| Compound | Symmetry | System | Theory | Remark | Result |
|---|---|---|---|---|---|
| Ba$_2$IrO$_4$ | I4/mmm, tetragonal | (100) slab, 4.0 Å slab | SCAN+rVV10 | - | vacuum work function 2.67 eV |
| Pd4Cd4Ag | Imm2 | - | PBEsol | - | average volume per atom 16.7 A^3/atom |
| In$_3$Ga$_4$P$_4$As$_3$ | R3m, rhombohedral | neutral In$_{\mathrm{As}}$ defect (next to 1 Ga and 3 In), 42 atoms/cell | r2SCAN+rVV10 | doubtful: the moment doesn't fit the electron count, so bands are partly filled on this k-mesh | net magnetic moment of the simulation cell (spin only) 0.667 Bohr magnetons; largest local spin magnetic moment μ$_{spin}$ 0.074 Bohr magnetons |
| TiAu | - | film, in (100) orientation,, t ≈ 14 Å, outermost Au atoms replaced with Ag | r²SCAN | doubtful | vacuum work function 4.24 eV |
| LuAlH$_5$F | I4mm, tetragonal | - | PBEsol+D3(BJ) | doubtful: the cell and its end members may not have kept one structure | mixing enthalpy with respect to Fm$\bar{3}$m LuAlF$_6$ and Fm$\bar{3}$m LuAlH$_6$ -0.827 meV per atom |
| MnFe3Ni | I4mm | - | HSE06 | - | net magnetization 2.59 μB/atom |
| Ag2CuPTe4 | I-4 | neutral Kr in an interstitial position, 32-atom cell, from the pure elements | r²SCAN | - | E$_{form}$ 2.10 eV |
| Ba$_2$CrNbO$_6$ | Fm$\bar{3}$m, cubic | Sc$_{\mathrm{Cr}}$ defect, on 1 of 4 sublattice sites | DD-RSH-CAM | not the ground state | calculated widest gap in the density of states around E$_F$ 4.697 eV; calculated energy gap between occupied and unoccupied states 4.697 eV; net magnetic moment of the simulation cell (spin only) 9 Bohr magnetons; largest local spin magnetic moment μ$_{spin}$ 2.682 Bohr magnetons |
| Y$_3$CoNi$_2$ | P4/mmm, tetragonal | neutral Co$_{\mathrm{Y}}$ defect (next to 8 Ni), 24 atoms/cell | r²SCAN | doubtful | near-E$_F$ spin polarization 1.14 %; net magnetic moment of the simulation cell (spin only) 6.613 Bohr magnetons; largest local spin magnetic moment μ$_{spin}$ 1.855 Bohr magnetons |
| Ta2MoGa | P4/mmm | - | PBEsol | - | average volume per atom 16.2 A^3/atom |
| KGeF$_3$ | - | film, in (100) orientation,, ~14 Å thick, indexed on the ordered crystal's axes | r²SCAN | - | E$_{vac}$ − E$_{CBM}$ 1.42 eV |
| vanadium oxytrifluoride (VOF$_3$) | - | freestanding sheet | HSE06 | - | a-axis length 5.166 Å; lattice constant b 9.506 Å; vertical distance between the top and bottom atoms 4.202 Å |
| IrPt$_3$ | Pm$\bar{3}$m, cubic | (111) slab, 13.5 Å slab | HSE06 | doubtful | D(E) averaged from about 0.2 eV below to about 0.2 eV above E$_F$ 1.129 states/eV per atom |
| Hf$_2$VSe$_6$ | R$\bar{3}$, rhombohedral | - | HSE12s | - | net magnetization 0.18 μB/atom |
| Sc$_4$SiPS$_2$ | I$\bar{4}$m2, tetragonal | - | r2SCAN+rVV10 | doubtful: it includes the strain energy of another functional's geometry | formation energy -1.79 eV/atom |
| MnRh$_5$In$_4$ | P4/mmm, tetragonal | (110) slab, 6.7 Å slab | optB88-vdW | - | vacuum work function 4.56 eV |
| CuGaGe | F$\bar{4}$3m, cubic | - | LDA | doubtful | D(E) averaged from about 0.4 eV below to about 0.4 eV above E$_F$ 0.327 states/eV per atom |
| Ta$_2$W$_2$S$_7$Se | Cm, monoclinic | freestanding sheet, 2 ML | r²SCAN | doubtful | ionization energy 5.85 eV |
| Ca$_2$Rh$_3$PtSn$_4$ | P$\bar{4}$m2, tetragonal | neutral V$_{\mathrm{Rh}}$ defect (5-fold site), 30-atom supercell, referenced to the pure elements | MACE-MPA-0 (machine-learned potential) | doubtful: it relaxed to a cell whose proportions differ from the given one's by over 8% | E$_{form}$ 1.01 eV |
| Pd2AgCuIn | R3m | (11-20) surface, 7.2 Å film | HSE06 | doubtful | D(E) averaged from about 0.2 eV below to about 0.2 eV above E$_F$ 0.337 states/eV per atom |
| SrCu$_2$O$_3$ | Cmmm, orthorhombic | C$_{\mathrm{O}}$ defect (6-fold site), C doping level: 16.7% | r2SCAN+rVV10 | - | D(E) averaged from about 0.4 eV below to about 0.4 eV above E$_F$ 0.468 states/eV per atom |
| MgIrGe | P4/nmm | (100) surface, 12.2 Å film | PET-OMat-S (machine-learned potential) | - | γ$_{surf}$ 1.23 J m-2 |
| scheelite-type strontium tungstate | - | Ir$_{\mathrm{W}}$ defect, on 1 of 4 sublattice sites | rSCAN | - | net magnetic moment of the simulation cell (spin only) 1 Bohr magnetons; largest local spin magnetic moment μ$_{spin}$ 0.449 Bohr magnetons |
| Ti$_4$FeZn | P4/mmm, tetragonal | (110) slab, 4.2 Å slab | PBEsol | - | γ$_{surf}$ 2.08 J m-2 |